Simulation summary

[r²SCAN] CrTaTi [Cmcm]: formation energy = 0.07 eV/atom
[r2SCAN+U] WNi2O5 [C2/m]: net magnetic moment = 0.25 μB/atom